Q: What does r2SCAN with a full core hole give for an O atom (neighbours Zn at 1.90 Å (which has 4 O), Zn at 1.95 Å (4 O), Zn at 2.03 Å (4 O), Zn at 2.07 Å (4 O)) in amorphous In-Ga-Zn oxide (In:Ga:Zn = 1:1:4) (defect-free, quenched sample 2, 1 eV broadening, energy scale calibrated to ZnO's measured peak) (remark: not checked against measurements; a learned potential made the glass)?
A: The peak absorption cross section at the oxygen K edge (1st peak out of 3) is 1.02 Mb, the maximum cross-section σ_max of O K-edge absorption peak 2 of 3 is 0.85 Mb and the σ_peak (O K-edge XAS, peak 3 of 3) is 0.58 Mb.

Q: What does LAK with a full core hole on r2SCAN geometries give for an O atom (of a hydroxyl; neighbours In at 2.11 Å (which has 5 O), Zn at 2.17 Å (4 O), Zn at 2.19 Å (4 O); H at 0.973 Å; 0.97 Å from the defect) at interstitial H (charge +1; as a hydroxyl; nearest metals In at 2.6 Å, Zn at 2.7 Å, Zn at 2.7 Å, Zn at 2.7 Å and Ga at 3.3 Å) in amorphous InGaZnO4 of low density (5.24 g/cm³) (1 eV broadening, energy scale calibrated to ZnO's measured peak) (remark: not checked against measurements; a learned potential made the glass)?
A: The peak absorption cross section at the oxygen K edge (1st peak out of 2) is 1.49 Mb and the maximum cross-section σ_max of O K-edge absorption peak 2 of 2 is 0.44 Mb.

Task: estimate the r2SCAN with a full core hole result for an O atom (neighbours Ga at 1.87 Å (which has 4 O), In at 2.15 Å (6 O), In at 2.19 Å (6 O); 3.26 Å from the defect) at an O vacancy (charge +2; the missing O was bonded to 1 In and 2 Ga; nearest metals Ga at 1.8 Å, In at 2.3 Å, Ga at 2.7 Å, Ga at 2.8 Å and In at 3.2 Å) in a-In-Ga-O (cation ratio In:Ga = 1:1) (1 eV broadening, energy scale calibrated to ZnO's measured peak) (remark: not checked against measurements; a learned potential made the glass; includes a lasting rearrangement of the glass).
Answer: peak absorption cross section at the oxygen K edge (1st peak out of 2) 0.90 Mb and maximum cross-section σ_max of O K-edge absorption peak 2 of 2 0.85 Mb

Task: estimate the r2SCAN with a full core hole result for an O atom (of a hydroxyl; neighbours In at 2.12 Å (which has 6 O), Zn at 2.15 Å (5 O), In at 2.34 Å (6 O); H at 1.005 Å; 1.0 Å from the defect) at interstitial H (charge +1; as a hydroxyl; nearest metals In at 2.5 Å, In at 2.7 Å, In at 2.8 Å, Zn at 2.8 Å and In at 2.9 Å) in amorphous In-Ga-Zn oxide (In:Ga:Zn = 2:1:2) (1 eV broadening, energy scale calibrated to ZnO's measured peak) (remark: not checked against measurements; a learned potential made the glass; includes a lasting rearrangement of the glass).
Answer: peak absorption cross section at the oxygen K edge (1st peak out of 3) 0.63 Mb, maximum cross-section σ_max of O K-edge absorption peak 2 of 3 0.91 Mb and σ_peak (O K-edge XAS, peak 3 of 3) 1.06 Mb

Q: What does LAK with a full core hole on r2SCAN geometries give for an O atom (neighbours In at 2.05 Å (which has 5 O), In at 2.25 Å (5 O), In at 2.27 Å (5 O), In at 2.32 Å (6 O)) in amorphous In-Ga-Zn oxide (In:Ga:Zn = 3:1:1) (defect-free, quenched sample 1, 1 eV broadening, energy scale calibrated to ZnO's measured peak) (remark: not checked against measurements; a learned potential made the glass)?
A: The peak absorption cross section at the oxygen K edge (1st peak out of 3) is 1.12 Mb, the maximum cross-section σ_max of O K-edge absorption peak 2 of 3 is 0.82 Mb and the σ_peak (O K-edge XAS, peak 3 of 3) is 0.41 Mb.

Q: What does LAK with a full core hole on r2SCAN geometries give for an O atom (neighbours Zn at 1.91 Å (which has 4 O), Zn at 2.05 Å (5 O), In at 2.13 Å (6 O)) in amorphous 4:2:3 indium-gallium-zinc oxide (defect-free, quenched sample 4, 1 eV broadening, energy scale calibrated to ZnO's measured peak) (remark: not checked against measurements; a learned potential made the glass)?
A: The σ_peak of the O K-edge absorption (single peak) is 1.01 Mb.

Q: What does LAK with a full core hole on r2SCAN geometries give for the mean spectrum of 8 random O atoms in amorphous 10:1:1 indium-gallium-zinc oxide (defect-free, quenched sample 2, 1 eV broadening, energy scale calibrated to ZnO's measured peak) (remark: not checked against measurements; a learned potential made the glass)?
A: The peak absorption cross section at the oxygen K edge (1st peak out of 2) is 0.94 Mb and the maximum cross-section σ_max of O K-edge absorption peak 2 of 2 is 0.71 Mb.

Task: estimate the LAK with a full core hole on r2SCAN geometries result for an O atom (neighbours Ga at 1.83 Å (which has 4 O), Ga at 1.90 Å (4 O), Zn at 2.08 Å (4 O); 2.48 Å from the defect) at an O vacancy (charge +2; the missing O was bonded to 1 In, 2 Ga and 1 Zn; nearest metals Ga at 2.4 Å, Zn at 2.5 Å, In at 2.5 Å, Ga at 2.8 Å and Ga at 3.6 Å) in amorphous 1:2:1 indium-gallium-zinc oxide (1 eV broadening, energy scale calibrated to ZnO's measured peak) (remark: not checked against measurements; a learned potential made the glass).
Answer: peak absorption cross section at the oxygen K edge (1st peak out of 2) 1.11 Mb and maximum cross-section σ_max of O K-edge absorption peak 2 of 2 0.32 Mb

Task: estimate the r2SCAN with half a core hole result for an O atom (neighbours Zn at 1.91 Å (which has 5 O), Zn at 1.99 Å (4 O), Zn at 2.05 Å (4 O), In at 2.11 Å (5 O)) in a-In-Zn-O (cation ratio In:Zn = 1:3) (defect-free, quenched sample 4, 1 eV broadening, energy scale calibrated to ZnO's measured peak) (remark: not checked against measurements; a learned potential made the glass).
Answer: peak absorption cross section at the oxygen K edge (1st peak out of 3) 0.75 Mb, maximum cross-section σ_max of O K-edge absorption peak 2 of 3 1.24 Mb and σ_peak (O K-edge XAS, peak 3 of 3) 0.78 Mb

Task: estimate the r2SCAN with a full core hole result for an O atom (neighbours Ga at 1.78 Å (which has 4 O), Ga at 1.80 Å (4 O), Zn at 2.16 Å (5 O)) in amorphous 1:3:6 indium-gallium-zinc oxide (defect-free, quenched sample 2, 1 eV broadening, energy scale calibrated to ZnO's measured peak) (remark: not checked against measurements; a learned potential made the glass).
Answer: peak absorption cross section at the oxygen K edge (1st peak out of 4) 0.87 Mb, maximum cross-section σ_max of O K-edge absorption peak 2 of 4 1.00 Mb, σ_peak (O K-edge XAS, peak 3 of 4) 0.83 Mb and O K-edge absorption cross section at the 4th of 4 peaks 0.49 Mb

Task: estimate the r2SCAN with half a core hole result for an O atom (neighbours In at 2.09 Å (which has 6 O), In at 2.13 Å (5 O), In at 2.13 Å (5 O)) in a-In-Ga-O (cation ratio In:Ga = 3:1) (defect-free, quenched sample 1, rearranged to a lower form, 1 eV broadening, energy scale calibrated to ZnO's measured peak) (remark: not checked against measurements; a learned potential made the glass).
Answer: peak absorption cross section at the oxygen K edge (1st peak out of 4) 0.99 Mb, maximum cross-section σ_max of O K-edge absorption peak 2 of 4 1.07 Mb, σ_peak (O K-edge XAS, peak 3 of 4) 0.50 Mb and O K-edge absorption cross section at the 4th of 4 peaks 0.45 Mb

Task: estimate the r2SCAN with a full core hole result for an O atom (neighbours In at 2.06 Å (which has 5 O), In at 2.07 Å (6 O), In at 2.12 Å (6 O)) in amorphous In2O3 (defect-free, quenched sample 4, 1 eV broadening, energy scale calibrated to ZnO's measured peak) (remark: not checked against measurements; a learned potential made the glass).
Answer: peak absorption cross section at the oxygen K edge (1st peak out of 3) 0.92 Mb, maximum cross-section σ_max of O K-edge absorption peak 2 of 3 0.89 Mb and σ_peak (O K-edge XAS, peak 3 of 3) 0.29 Mb

Task: estimate the LAK with a full core hole on r2SCAN geometries result for an O atom (of a hydroxyl; neighbours Ga at 1.87 Å (which has 4 O), Ga at 1.94 Å (6 O); H at 1.007 Å; 1.01 Å from the defect) at interstitial H (charge +1; as a hydroxyl; nearest metals Ga at 2.3 Å, In at 2.4 Å, Ga at 2.5 Å, Ga at 2.8 Å and In at 3.0 Å) in amorphous In-Ga-Zn oxide (In:Ga:Zn = 2:1:1) (1 eV broadening, energy scale calibrated to ZnO's measured peak) (remark: not checked against measurements; a learned potential made the glass).
Answer: peak absorption cross section at the oxygen K edge (1st peak out of 2) 1.15 Mb and maximum cross-section σ_max of O K-edge absorption peak 2 of 2 1.25 Mb

Task: estimate the r2SCAN with half a core hole result for an O atom (neighbours In at 2.06 Å (which has 4 O), Zn at 2.10 Å (4 O), In at 2.19 Å (6 O), In at 2.32 Å (5 O)) in amorphous In-Ga-Zn oxide (In:Ga:Zn = 5:1:6) (defect-free, quenched sample 4, 1 eV broadening, energy scale calibrated to ZnO's measured peak) (remark: not checked against measurements; a learned potential made the glass).
Answer: peak absorption cross section at the oxygen K edge (1st peak out of 2) 0.94 Mb and maximum cross-section σ_max of O K-edge absorption peak 2 of 2 0.98 Mb

Q: What does r2SCAN with half a core hole give for an O atom (neighbours Ga at 1.86 Å (which has 5 O), Ga at 1.89 Å (4 O), Ga at 1.89 Å (4 O)) in amorphous Ga2O3 (defect-free, quenched sample 3, 1 eV broadening, energy scale calibrated to ZnO's measured peak) (remark: not checked against measurements; a learned potential made the glass)?
A: The peak absorption cross section at the oxygen K edge (1st peak out of 2) is 0.92 Mb and the maximum cross-section σ_max of O K-edge absorption peak 2 of 2 is 1.83 Mb.

Q: What does LAK with a full core hole on r2SCAN geometries give for an O atom (neighbours Ga at 1.90 Å (which has 6 O), Zn at 1.96 Å (5 O), In at 2.02 Å (5 O); 3.18 Å from the defect) at an O vacancy (charge +2; the missing O was bonded to 3 In and 1 Zn; nearest metals In at 2.4 Å, In at 2.6 Å, Zn at 2.6 Å, In at 2.7 Å and In at 3.3 Å) in amorphous 4:1:1 indium-gallium-zinc oxide (1 eV broadening, energy scale calibrated to ZnO's measured peak) (remark: not checked against measurements; a learned potential made the glass)?
A: The peak absorption cross section at the oxygen K edge (1st peak out of 4) is 1.02 Mb, the maximum cross-section σ_max of O K-edge absorption peak 2 of 4 is 0.55 Mb, the σ_peak (O K-edge XAS, peak 3 of 4) is 0.67 Mb and the O K-edge absorption cross section at the 4th of 4 peaks is 0.63 Mb.

Task: estimate the LAK with a full core hole on r2SCAN geometries result for an O atom (neighbours Zn at 1.89 Å (which has 4 O), Zn at 1.98 Å (4 O), In at 2.04 Å (6 O), In at 2.15 Å (6 O)) in a-In-Zn-O (cation ratio In:Zn = 1:1) (defect-free, quenched sample 4, 1 eV broadening, energy scale calibrated to ZnO's measured peak) (remark: not checked against measurements; a learned potential made the glass).
Answer: peak absorption cross section at the oxygen K edge (1st peak out of 2) 0.94 Mb and maximum cross-section σ_max of O K-edge absorption peak 2 of 2 1.04 Mb

Q: What does r2SCAN with half a core hole give for an O atom (neighbours Zn at 1.92 Å (which has 4 O), Ga at 1.94 Å (5 O), In at 2.19 Å (5 O), In at 2.35 Å (6 O); 3.21 Å from the defect) at an O vacancy (charge +2; the missing O was bonded to 1 Ga and 2 Zn; nearest metals Zn at 2.4 Å, Ga at 2.5 Å, Zn at 2.7 Å, Zn at 3.0 Å and Zn at 3.4 Å) in amorphous 5:1:3 indium-gallium-zinc oxide (1 eV broadening, energy scale calibrated to ZnO's measured peak) (remark: not checked against measurements; a learned potential made the glass; includes a lasting rearrangement of the glass)?
A: The peak absorption cross section at the oxygen K edge (1st peak out of 4) is 0.98 Mb, the maximum cross-section σ_max of O K-edge absorption peak 2 of 4 is 0.87 Mb, the σ_peak (O K-edge XAS, peak 3 of 4) is 0.89 Mb and the O K-edge absorption cross section at the 4th of 4 peaks is 0.91 Mb.